## Cu7LiP8N16(1 0 3) surface (I-4)
r²SCAN results
remark: may be polar
surface energy γ: 1.73 J/m2

## Li2Sr2HfSe5 (C2/m), (10-1) surface
r²SCAN results
remark: may be polar
surface energy γ: 0.74 J/m2

## CsAgSe4 (P212121), (011) surface
r2SCAN+rVV10 results
surface energy γ: 0.26 J/m2

## CoHg4Ag8Ge3O16(2 0 -1) surface (C2)
r²SCAN results
remark: perhaps lowered by a distortion
surface energy γ: 0.66 J/m2

## Zn4Mg8Pr(4 1 1) surface (I4/mmm)
r²SCAN results
surface energy γ: 1.04 J/m2

## V5ZrC6(1 0 -1) surface (C2/m)
r²SCAN results
surface energy γ: 1.29 J/m2

## RuNiNd(1 2 3) surface (Imma)
r²SCAN results
surface energy γ: 1.57 J/m2

## LaZn3Ge (I4mm), (103) surface
r²SCAN results
surface energy γ: 1.10 J/m2

## WBa2O5(1 0 0) surface (Pnma)
r²SCAN results
surface energy γ: 0.59 J/m2

## Sc3GeS2(1 0 5) surface (Immm)
r2SCAN+rVV10 results
surface energy γ: 1.04 J/m2

## ScZn11Al (C2/m), (110) surface
r²SCAN results
surface energy γ: 0.97 J/m2

## Sr2LaTa3O11 (Immm), (001) surface
r²SCAN results
surface energy γ: 0.58 J/m2

## Sc2O5Se(1 0 0) surface (P21/c)
r²SCAN results
surface energy γ: 0.58 J/m2

## CoIn3 (P42/mnm), (101) surface, no spin
RPBE results
surface energy γ: 0.62 J/m2

## linzhiite (FeSi2), (1 0 1) surface
r²SCAN results
surface energy γ: 1.67 J/m2

## Th2C(0001) surface (R-3m)
r2SCAN+rVV10 results
surface energy γ: 0.91 J/m2

## Li2SbF5 (Cm), (010) surface
r²SCAN results
surface energy γ: 0.39 J/m2

## Cu4La3Ge4(1 0 7) surface (Immm)
r²SCAN results
surface energy γ: 1.09 J/m2

## Hg3Mg8PbSe12(1 0 -1) surface (P1)
r²SCAN results
surface energy γ: 0.33 J/m2

## V8BaO21(0 1 1) surface (P-1)
r²SCAN results
surface energy γ: 0.28 J/m2

## Sr3In2As4O16(1 0 -1) surface (P21/c)
r²SCAN results
remark: perhaps lowered by a distortion
surface energy γ: 0.96 J/m2

## WNiO4(0 1 0) surface (P2/c)
r2SCAN+U+rVV10 results
surface energy γ: 1.01 J/m2

## Au3Pt2Ce(1 1 2) surface (Imm2)
r²SCAN results
surface energy γ: 1.29 J/m2

## A15 OsNb3(1 0 0) surface (Pm-3n)
r²SCAN results
surface energy γ: 2.83 J/m2